DFT results

Formula, Space group, Method, Remark, Energy of mixing from Ta5Al6 and W5Al6 in the Cmmm structure [meV/atom]
Al6W3Ta2, "Amm2, no. 38", DFT-r2SCAN, doubtful: the cell and its end members may not have kept one structure, -5.238
Al6W2Ta3, "Cmmm, no. 65", DFT-PBEsol, doubtful: the cell and its end members may not have kept one structure, -6.375